Computed values

Formula & Symmetry & Case & expt. & Functional & Remark & Result \\
\hline
Sn4S2SeTe & R3m & - & - & r²SCAN50 & doubtful & theoretical direct gap E$_g$,dir 1.557 eV \\
8H-ZnS & P63mc & started as P63mc & band gap = 3.83 eV (8H) & GW (G0W0@HSE06) & - & theoretical direct gap E$_g$,dir 3.762 eV \\
SrSi$_4$O$_9$ & P$\bar{6}$c2, #188 & in the BaSi$_4$O$_9$ lattice & - & LAK & - & theoretical direct gap E$_g$,dir 4.981 eV \\
C$_{20}$H$_{10}$N$_4$O$_2$ & P$\bar{1}$, #2 & - & - & HSE06+D3(BJ) & - & theoretical direct gap E$_g$,dir 1.825 eV; hole effective mass (harmonic mean over directions) 2.861 mₑ \\